First-principles data

1. Tl3Ho2TmSe6 (C2/m): r²SCAN+rVV10 formation energy -1.60 eV per atom
2. C8H8O2Se (P-1): r²SCAN+rVV10 electrons per atom (filled shells, Se 4p) 3.4, band centre from the valence band top (filled shells, Se 4p) -3.17 eV
3. Al2Cr4Se9 (P-3c1): r²SCAN shifted to the HSE06 gap calculated onset above band gap 0.56 eV, onset of direct absorption at 10 per μm 1.59 eV, direct absorption at 589 nm 25 per μm, efficiency of an ideal solar cell 0.5 μm thick by direct absorption 15.1 %
4. MoPt2-type VPt2 (Immm): r2SCAN meta-GGA unscreened plasma energy of free electrons 4.29 eV, lowest plasmon 12.23 eV, sunlight absorbed by an opaque piece 36 %, daylight through a 10 nm film 10 %, mean interband ε2 from 800 to 2500 nm 40
5. Y8ZnSe4S3 (R-3m): r2SCAN meta-GGA (remark: metallic, and in good metals electrons carry most of the heat) bulk over shear modulus 1.77, longitudinal sound speed 5.13 km/s, transverse sound speed 2.91 km/s, mean sound speed 3.24 km/s, Debye temperature 339 K, minimum lattice thermal conductivity 0.75 W/(m K)
6. BaCoRuP2 (I-4m2): r2SCAN meta-GGA plasma frequency 3.39 eV, rms Fermi velocity 5.13 ×10⁵ m/s, resistivity times mean free path 23.0 ×10⁻¹⁶ Ω m², lowest plasma frequency 2.19 eV, highest plasma frequency 3.85 eV, resistivity times mean free path along best axis 17.7 ×10⁻¹⁶ Ω m²
7. Ba2LaInTe4 (P2/m): r²SCAN+rVV10 formation energy -1.62 eV per atom
8. SrPd6Si4 (P-6m2): r2SCAN meta-GGA absorption of a small sphere in water (400 to 700 nm) 20 μm²/μm³, absorption of a small sphere in water (700 to 1350 nm) 5.5 μm²/μm³